Simulation summary

[GGA-PBEsol] AlSb [F-43m], B on the Al site, charge-neutral: separation between the boron atom and each of its 4 nearest antimony atoms = 2.36 Å, force constant k of the B–Sb stretch (4 nearest Sb atoms) = 4.3 eV/Å²